## Eu2Au2Sn5 [No. 11]
r²SCAN results
PDOS(EF) of europium 5d orbitals per eV per atom of Eu: 0.34
PDOS(EF) of europium 4f orbitals per eV per atom of Eu: 0.53
PDOS(EF) of gold 5d orbitals per eV per atom of Au: 0.078
PDOS(EF) of tin 5s orbitals per eV per atom of Sn: 0.061
PDOS(EF) of tin 5p orbitals per eV per atom of Sn: 0.32